DFT-r2SCAN run on wurtzite AlN, substitutional iridium impurity at the aluminum site (Ir_Al), net spin 1 μB at charge -3 and 0 μB at charge -4 (remark: an unsure charge correction; one charge would lose its carrier to a band; such values missed their lab check) finished: 0 K emission peak width (FWHM) for capture of a VBM hole by the -4 charge state = 0.41 eV
DFT-PBEsol run on perovskite-type SrTiO3 in which barium replaces 4 of the strontium atoms in 8 formula units, one quasi-random cell, (111) film clamped to the lattice of SrRuO3, space group Cc, pseudocubic axes a ≤ b ≤ c (remark: not checked against measurements; for one orientation of the dopants) finished: lattice parameter a = 3.921 Å, unit-cell edge length b = 3.921 Å, lattice constant c = 3.924 Å, Vf.u. = 60.32 Å³, ⟨B–X–B⟩ angle (B = octahedral cation, X = bridging anion) = 174.5 °, maximum deviation of the cell angles from 90° = 0.7 °